First-principles data

Compound; Space group; Functional; Remark; ΔH_mix relative to MnNiZn6 (P4/mmm) and MnNiCd6 (P4/mmm) [meV/atom]
MnNiZn3Cd3; Amm2, no. 38; r2SCAN; doubtful: it includes the strain energy of another functional's geometry; 71.61